DFT results

Formula  Space group  System  Method  Work function Φ [eV]
fluorite-type PtSn2 (211) surface  -  -  DFT (LDA)  4.60
hexagonal YPd2Al3 (11-21) surface  No. 191  -  DFT (r2SCAN)  4.21
tetragonal LaNb2Ge2 (103) surface  No. 139  -  DFT (r2SCAN)  3.36
rhombohedral Zr2PSe2 (0001) surface  No. 166  -  r²SCAN+D4  5.43
tetragonal ScTaGe (001) surface  No. 129  -  DFT (r2SCAN)  2.62
AuIn2  Fm-3m  (111) surface  r²SCAN+rVV10  4.19
tetragonal LaMgSi2 (116) surface  No. 141  -  DFT (r2SCAN)  3.78
Ti4Rh3  I4/mmm  (110) surface  DFT (r2SCAN)  4.15
monoclinic V6SiC3 (10-2) surface  No. 11  -  DFT (r2SCAN)  4.47
TaZn3  Pm-3m  (110) surface  DFT (r2SCAN)  4.19
hexagonal Y2GaSe (10-10) surface  No. 194  -  r²SCAN+rVV10  2.66
ThCr2Ge2C  P4/mmm  (001) surface  r²SCAN+rVV10  2.73
rhombohedral Hf4C3N (01-18) surface  No. 166  -  r²SCAN+rVV10  3.32
tetragonal Fe2Pt (116) surface  No. 141  -  DFT (r2SCAN)  4.90
Y2Ru5Ga9  I4/mmm  (103) surface  DFT (r2SCAN)  4.16
rhombohedral Mg2IrCu3 (21-31) surface  No. 166  -  DFT (r2SCAN)  3.98